Calculated properties

Calculations on Pb3SeTe2 in Immm (+1% biaxial strain in the (001) plane) with DFT (PBEsol) yield an elastic strain energy of 1.760 meV/atom and a mean in-plane stress (negative in compression) of 0.874 GPa.